{"compound": "beta-Ga2O3", "space_group": "C2/m", "system": "Fe on Ga's site, octahedral Ga site, charge +1, 2 unpaired electrons", "method": "DFT (r2SCAN)", "Fe off-site displacement Δr [angstrom]": 0.05}
{"compound": "zinc-blende GeSi", "system": "Fe on the Si site, modeled as ordered, net defect charge -2 e, N↑ − N↓ = 4", "method": "DFT (r2SCAN)", "Fe off-site displacement Δr [angstrom]": 0.01}